Calculated properties

| formula | theory | remark | result |
|---|---|---|---|
| TiO2(110) [P42/mnm] grown on orthorhombic PtO2(010) | r²SCAN+rVV10 | - | W_sep 0.399 J/m2; shortest nearest-neighbor distance across the interface 2.09 Å; dipole potential step across the interface -1.13 eV |
| cubic ZnS(110) grown on cubic CdTe(110) | r²SCAN+rVV10 | - | W_sep 0.248 J/m2; shortest nearest-neighbor distance across the interface 2.66 Å; dipole potential step across the interface 0.335 eV |
| cubic Rb2O(110) contacted by cubic ZrRh3(110), fit 2 | r²SCAN+rVV10 with HSE06 band edges | this method failed a lab check: a barrier's change between two metals on one substrate | n-type SBH 0.552 eV; p-type SBH 2.19 eV |
| cubic CsPbF3(110) deposited on cubic Ge(110) | r²SCAN+rVV10 with HSE06 band edges | - | VBO (CsPbF3 relative to Ge) -1.47 eV; CBO (CsPbF3 relative to Ge) 0.617 eV |
| hexagonal MoS2(0001) contacted by orthorhombic CrB(021) | r²SCAN+rVV10 with HSE06 band edges | this method failed a lab check: a barrier's change between two metals on one substrate | n-type SBH 0.712 eV; p-type SBH 0.734 eV |
| orthorhombic Ni2Si(001) grown on half-Heusler YNiSb(110) | r²SCAN+rVV10 | - | shortest nearest-neighbor distance across the interface 2.29 Å; dipole potential step across the interface 1.14 eV |
| cubic CoSi(111) grown on orthorhombic NiSi(011) | r²SCAN+rVV10 | - | W_sep 3.67 J/m2; shortest nearest-neighbor distance across the interface 2.17 Å; interfacial contact potential 0.320 eV |
| cubic BP(100) deposited on hexagonal CdSe(10-10) | r²SCAN+rVV10 with HSE06 band edges | - | VBO (BP relative to CdSe) 0.865 eV; CBO (BP relative to CdSe) 1.36 eV |
| monoclinic Pd5B2(201) grown on rhombohedral Ba3As2O8(01-12) | r²SCAN+rVV10 | - | shortest nearest-neighbor distance across the interface 1.43 Å; dipole potential step across the interface 1.97 eV |
| rhombohedral NaLuS2(10-14) deposited on orthorhombic perovskite YScO3(001) | r²SCAN+rVV10 with HSE06 band edges | - | VBO (NaLuS2 relative to YScO3) 0.907 eV; CBO (NaLuS2 relative to YScO3) -2.15 eV |
| 3C-Ag(111) grown on orthorhombic BaAu2P4(111) | r²SCAN+rVV10 | - | shortest nearest-neighbor distance across the interface 2.48 Å; dipole potential step across the interface 0.455 eV |
| rhombohedral Al2O3(0001) contacted by trigonal PtSe2(0001) | r²SCAN+rVV10 with HSE06 band edges | this method failed a lab check: a barrier's change between two metals on one substrate | n-type SBH 5.99 eV; p-type SBH 2.21 eV |
| orthorhombic MoO3(100) contacted by orthorhombic Ni2Si(001) | r²SCAN+rVV10 with HSE06 band edges | this method failed a lab check: a barrier's change between two metals on one substrate | n-type SBH 0.182 eV; p-type SBH 3.02 eV |
| tetragonal HgI2(001) grown on cubic perovskite RbCaF3(100) | r²SCAN+rVV10 | - | W_sep 0.225 J/m2; shortest nearest-neighbor distance across the interface 3.12 Å; dipole potential step across the interface 0.393 eV |
| W on Cd2SeTe(110) | r²SCAN with HSE06 band edges | this method failed a lab check: a barrier's change between two contacts on one III–V crystal; this method failed a lab check: a barrier's change between two nitrides or other such compounds on Si or Ge | n-type SBH -0.600 eV; p-type SBH 1.70 eV |
| Pmn21 Ag3PSe4(110) on Fdd2 TiP2S6(110) | r²SCAN+rVV10 with HSE06 band edges | - | VBO (Ag3PSe4 relative to TiP2S6) 1.29 eV; CBO (Ag3PSe4 relative to TiP2S6) 0.289 eV |